According to r2SCAN, Ru (hcp) sigma-7 (21-30)[0001] symmetric tilt boundary containing Cr (solute on the roomiest Ru site, 0.61 nm² of boundary per solute atom) (remark: this method missed its lab check) has a segregation energy ΔE<sub>seg</sub> from a bulk Ru substitutional site (negative if bound) of -0.44 eV.

According to ωB97M-V/SMD//B3LYP-D4, Si–C bond cleavage in the SiC or SiCO cluster model Si(OH)<sub>3</sub>-CH<sub>2</sub>SiH<sub>3</sub> by OH⁻ in aqueous solution (associative pathway, 6 additional explicit waters, etchant concentration 1 mol/L) (remark: this method missed its lab check; B3LYP-D4 and ωB97M-V disagree, so the saddle may be misplaced) has a largest free energy barrier at 25 °C measured from the reactants or any preceding minimum of 110.6 kJ mol⁻¹, a log10 of the Eyring rate constant per bond (s⁻¹) at 25 °C and 1 M etchant of -6.6 and a log_10 of the per-bond second-order Eyring rate constant (M⁻¹ s⁻¹) at 25 °C in the dilute limit of -3.3.

According to PBEsol, GaN (wurtzite), Ge content 6.25% of cation sites, compensating cation vacancies 2.08% of cation sites (stress-free, Ga<sub>44</sub>Ge<sub>3</sub>N<sub>48</sub> SQS supercell, one configuration) (remark: not checked against measurements) has a c-axis longitudinal acoustic velocity with piezoelectric stiffening of 7.84 km s⁻¹.

At the RPBE//rev-vdW-DF2 level, OH(ads) on Ir(111) (1.9 CH3C5H4/nm² preadsorbed) (1.61 nm² surface supercell) (remark: the same calculation in rev-vdW-DF2 missed its lab check on clean surfaces; the clean surface's cell may differ in width) shows a shift in adsorption energy vs. the clean surface (positive if weaker) of -0.05 eV.

According to ωB97M-V//ωB97X-D3(BJ), the dissociative attachment of a free electron to SiOFBr (gas phase, products SiOF⁻ and Br) (remark: not checked against measurements) has a thermochemical onset at 0 K of 0.62 eV.

According to PBE0-D3(BJ)//ωB97X-D3(BJ), gaseous V(O)Me⁻ (quartet, anion of: methyloxovanadium) (remark: the doublet is spin-contaminated, so the true gap may differ much) has a ΔE<sub>el</sub>(quartet → doublet) of 0.35 eV.

At the PBEsol ΔSCF on r²SCAN+rVV10 geometries level, an O atom (in CH3O; bonded to C, and to 3 La of the surface; accepting an H bond from O) of reacted MeOH (split into CH3O (on La) and H (on La and O)) on bare (0001)-oriented slab of hexagonal La<sub>2</sub>O<sub>3</sub> (0.83 nm⁻² coverage) (remark: not checked against measurements; other products may be lower; a little less sure, as it converged slowly) shows an O 1s CLS (ref. O bonded to H and C in MeOH gas) of -3.98 eV.

At the r2SCAN level, an extra Al atom in amorphous SiOCN with 11% H (charge +1, mean over cells) (remark: the glass is a bond-switching model) shows a Q<sub>Bader</sub>(Al) at the saddle point of the migration path of 2.11 e, a net spin moment at the transition state of migration of 0 μB, a nearest-neighbour distance of Al at the migration saddle point of 1.68 Å and a glass strain energy at the top of the migration barrier of 4.73 eV.

According to r²SCAN+rVV10, monoclinic (P21/c) HfO2 with N on 3.12% of the anion sites and F on 3.12% of the anion sites (Hf<sub>32</sub>O<sub>60</sub>N<sub>2</sub>F<sub>2</sub> cell at its equilibrium lattice parameters) has a crystal density of 10.159 g/cm^3 and an effective polar optical phonon frequency of 348 cm^-1.

At the r²SCAN+rVV10 level, the etch step (*Si)3Si(NH2) + H2O(g) → (*Si)2Si(NH2)(OH) + *SiH (H2O breaking the Si-Si back bond) on slab of Si(111) whose top-layer atoms are each capped with one H (1.15 nm² supercell) shows a r(Si–O) (newly formed bond, product) of 1.67 Å and a r(Si–H) (newly formed bond, product) of 1.49 Å.

According to DD-RSH-CAM, vanadium (V, which isn't a vacancy) on Si's site in 4H-SiC (P63mc) (on the 2a site with 4 C neighbours at a mean 1.88 Å) (remark: this method missed its lab check on levels) has a zero-phonon energy for hole capture at a centre of charge -1 of 1.79 eV, a reorganization energy for hole capture by the q = -1 defect of 0.42 eV, a mean energy of the phonons coupled to hole capture by a centre of charge -1 of 92 meV, a Huang–Rhys factor (lower bound) for hole capture in the -1 charge state of 4.5, a classical barrier height E<sub>b</sub> for nonradiative h⁺ capture at q = -1 of 1.13 eV and a photoluminescence peak energy for radiative recombination of a valence-band hole with the defect in charge state -1 of 1.37 eV.

According to r2SCAN, a Zn atom (bonded to 4 O; 2.65 Å from the defect) at an O vacancy holding one H (charge +1; as H on metal; the missing O was bonded to 1 Ga and 3 Zn; nearest metals Zn at 1.7 Å, Zn at 1.8 Å, Zn at 2.6 Å, Ga at 3.2 Å and Ga at 3.2 Å) in a-GaZnO (Ga:Zn = 1:1) (remark: not checked against measurements; a learned potential made the glass; includes a lasting rearrangement of the glass; without the cell's charged background, about 0.2 eV higher per unit of positive charge; with the core hole its sign may differ) has a ΔE<sub>B</sub>(Zn 1s, initial state) with respect to the pristine-film Zn average of 1.21 eV and an initial-state contribution to the Zn 1s binding energy shift, referenced to the same atom with no defect present of 0.83 eV.

According to RPBE//rev-vdW-DF2, the reaction CH2CCHC(CH2)O* → CH2CCHCCH2* + O* on Ni/Si-terminated NiSi(010) (axes b < a < c) has an activation barrier relative to the adsorbed reactant of 1.03 eV.

At the LC-ωPBE-D3(BJ)/SMD//B3LYP-D4 level, the aqueous cleavage of the Sb-O bond of Sb(OH)2-OSb(OH)2 (a cluster model of the native oxide of a III-V compound of Sb) by F⁻ (associative pathway, 3 additional explicit waters, etchant concentration 1 mol/L) (remark: this method missed its lab check) shows a ΔG(separated reactants → reactant complex) at 25 °C of 33.3 kJ mol⁻¹, a Gibbs free energy of the first transition state (Sb-F bond formation) relative to the separated reactants at 25 °C of 34.0 kJ mol⁻¹, a ΔG for forming the first intermediate, an adduct, from the separate reactants at 25 °C of 24.3 kJ mol⁻¹, a free energy of the second transition state (2 hydrogen transfers) with respect to the isolated reactants at 25 °C of 68.1 kJ mol⁻¹, a free energy of intermediate 2 (an adduct) with respect to the isolated reactants at 25 °C of 63.0 kJ mol⁻¹ and a TS3 free energy referenced to the free reactants (H transfer, 25 °C) of 64.3 kJ mol⁻¹.

At the DD-PBE0 level, oxygen interstitial defect in amorphous In-Ga-Zn oxide of metal composition In:Ga:Zn = 2:3:1 (where at net charge 0 the defect is a peroxide dumbbell, its two O ends bound to In at 2.11/2.17 Å and 2.12/2.12 Å respectively) (remark: a learned potential made the glass; not checked against measurements, and a related check on crystals missed; a single hole may be bound too weakly; one site in one model; a lower form of another sort isn't counted) shows an effective U of the defect of -0.65 eV.

According to r2SCAN, the (111) surface of TiN (Fm-3m) (17.1 Å slab, relaxed in the 1×1 cell, cut between atomic planes 1.22 Å apart, with N outermost on one side and Ti on the other, on the side cut with Ti outermost, for the outermost Ti atom) (remark: r2SCAN probably overstates the clean faces' magnetism) has a z − z<sub>bulk</sub> (z along the outward surface normal) of -0.08 Å, a lateral displacement relative to the bulk-terminated position of 0.00 Å, a QTAIM atomic charge of 1.03 e, a shortest Ti-N interatomic distance of 2.058 Å and a local magnetic moment of 0.41 μB.

At the HSE06 level, interstitial nitrogen within the layer of free-standing single-layer 2H-MoS<sub>2</sub> (remark: the same atoms are lower as another defect; such sites, shapes and spins missed their lab check) shows a net magnetic moment from spin at q = -1 of 0.0 μB, a shortest N–S bond length, charge state -1 of 1.63 Å and a net atomic charge of N from Bader analysis, charge state -1 of -1.37 e.

According to PBEsol on r²SCAN geometries, Co interstitial in hydrogenated amorphous silicon carbonitride (a-SiCN:H, 39 at.% H) (net charge +1, Fermi energy at midgap, cell average over ground-state sites) (remark: not checked against measurements; the glass is a bond-switching model; the glass settled further in some cells) has an E<sub>sol</sub> vs. bulk Co of 2.74 eV and a solution energy relative to an isolated Co atom of -3.08 eV.

At the PBEsol on rescaled r²SCAN geometries level, the Si_Al + N_i defect complex in cubic Al (Fm-3m) (108-site supercell, pair separation 3.34 Å, 2 common host neighbors, N coordinated by 4 Al) (remark: not checked against measurements; takes r2SCAN's k-mesh correction, which is too large for this functional) shows a binding energy (positive for attraction) of 0.041 eV.

At the r²SCAN-D4//PBE0-D3(BJ) level, the gas-phase reaction InMe3(NHMe2) → InMe3 + HNMe2 (remark: this method missed its lab check) shows a BDE_298 of 77.8 kJ mol⁻¹.

According to HSE06, a W<sub>In</sub> center in ZB InP has a d<sub>min</sub>(W–P), q = 0 of 2.37 Å and a distance of the W atom from the lattice site, charge 0 of 0.02 Å.

At the r²SCAN+rVV10 level, the reaction Si-H + H2 → Si-H + H2 of one molecule with one Si-H bond in H<sub>12</sub>Si<sub>108</sub> model of a-Si:H with 10% H (at one 1.5 Å bond picked for a low product, with the attacked Si bonded to 1 H and 3 Si, and the leaving H to 1 Si) (remark: a learned potential made the glass; some cells of the glass have a lower form; an exchange, so it measures only a rearrangement of the glass; counted from a lower form of the glass) shows a change in zero-point energy on reaction, from the free gas and the empty glass to the reacted glass and the free by-product of 0.00 eV.

At the r²SCAN+rVV10 level, ZrO<sub>2</sub>:Ba (Pca2₁, 3.12% cation-site substitution, 1.56% of O sites vacant for charge balance) ((001) film, 0% biaxial strain, Zr<sub>31</sub>BaO<sub>63</sub> SQS cell, homogeneous polarization switching with polar and spacer layers interchanged) shows an average relative displacement of anions and cations on polarization reversal of 0.536 Å and a path-averaged effective charge of an anion of -1.97 e.

According to LC-ωPBE-D3(BJ)/SMD//B3LYP-D4 with no outer waters, the aqueous conversion of [Y(HO2)(OH)(H2O)5]⁺ (distorted dodecahedral, singlet, ligand bound by 1 O and 1 OH, protonated at coordinated O) to [Y(HO2)(OH)(H2O)4]⁺ (pentagonal bipyramidal, singlet, ligand bound by 1 O and 1 OH, protonated at coordinated O) (balanced by liquid water; ligand, in any protonation state: peroxide) (remark: not checked against measurements) has a standard free energy change ΔG° at 25 °C of -8.3 kJ mol⁻¹.

At the r²SCAN+rVV10 on rescaled r²SCAN geometries level, the bound N–vacancy pair, with the vacancy on the Al site, in tetragonal TiAl (P4/mmm) (1 Al and 4 Ti around the nitrogen atom) (remark: not checked against measurements; run without spin, though r2SCAN would give the crystal moments) shows an interstitial N–vacancy binding energy without zero-point correction (positive = attractive) of 0.79 eV and a trapping energy of interstitial nitrogen at the vacancy (positive if trapping is favourable, including r2SCAN zero-point energy) of 0.78 eV.

At the DD-PBE0 on HSE06 geometries level, the V<sub>In</sub>–Zn<sub>In</sub> complex in bixbyite In<sub>2</sub>O<sub>3</sub> (charge -1, spin 1/2, on the In site with 6 O at a mean 2.18 Å and the In site with 6 O at a mean 2.19 Å, about C1 symmetry, nucleus: O with 4 In at 2.16 to 2.26 Å, 3.62 Å from the atom with the most spin) shows an isotropic hyperfine interaction with the oxygen-17 nucleus of -4.79 MHz, an anisotropic ¹⁷O hyperfine coupling constant b (A∥ = a + 2b) of -2.79 MHz, an oxygen-17 quadrupole coupling constant (QCC) of -1.11 MHz and a spin density integrated over the atom's Voronoi cell of 0.014 electrons.

At the binary-encounter-Bethe (BEB) theory on Hartree-Fock orbitals with an ωB97M-V threshold level, gaseous Ni(O)H (name: hydridooxonickel) (remark: not checked against measurements; Hartree-Fock's electronic state may differ from DFT's; a ground state's spin is unsure) shows an electron collisional ionisation rate coefficient in a Maxwellian plasma with kT_e = 2 eV of 7.4e-17 m³/s, an electron collisional ionisation rate coefficient in a Maxwellian plasma with kT_e = 3 eV of 7e-16 m³/s, an electron collisional ionisation rate coefficient in a Maxwellian plasma with kT_e = 5 eV of 5.1e-15 m³/s and an electron collisional ionisation rate coefficient in a Maxwellian plasma with kT_e = 10 eV of 2.8e-14 m³/s.

At the r²SCAN+rVV10//rev-vdW-DF2 level, the reaction Mo(HF)(NH)F3* → Mo(NH)F3* + HF* on Mo/N-terminated β-Mo2N(001) (remark: the same calculation in rev-vdW-DF2 missed its lab check) shows an activation barrier relative to the adsorbed reactant of 0.17 eV.

According to r²SCAN-D4//ωB97X-D3(BJ), gaseous NbF5(C2H4) (name: (ethylene)pentafluoroniobium) (remark: not checked against measurements) has an IE_v of 11.41 eV, an electron affinity at the fixed neutral geometry of 0.92 eV, an electron affinity E(optimized neutral) − E(optimized anion) of 2.03 eV and a first VDE of the corresponding monoanion of 2.78 eV.

According to optB88-vdW//rev-vdW-DF2, the dissociation of adsorbed W(CH<sub>3</sub>)<sub>4</sub> into adsorbed W(CH<sub>3</sub>)<sub>3</sub> and CH<sub>3</sub> on the Si-terminated (112) surface of tetragonal WSi<sub>2</sub> (remark: this method puts whole depositions too far uphill) has a reaction energy at infinite separation of the adsorbed species of -1.20 eV.

At the HSE06 (relaxed in HSE06) level, single hydrogen atom at an oxygen vacancy site in amorphous In-Sn-Zn oxide, cation ratio In:Sn:Zn = 3:1:2 (remark: a learned potential made the glass; not checked against measurements) shows a spread (1σ) over sites in the reaction energy per H of H<sub>2</sub> gas filling the vacancy, with charge 0 empty and +1 filled and the Fermi energy at the CBM of 0.37 eV.

At the B2GP-PLYP-D3(BJ)//ωB97X-D3(BJ) level, the gas-phase dissociative ionization e⁻ + PH2Br → PH2⁺ + Br + 2 e⁻ (remark: not checked against measurements) shows a thermochemical onset at 0 K of 12.44 eV.